First-principles data

DFT (PBEsol) run on Fe2Rh3Cu (space group P-3m1), (10-10) face, 3.6 Å slab (remark: doubtful: the cell's symmetry or starting geometry may have kept it from a lower structure) finished: surface energy per unit area = 2.50 J m⁻²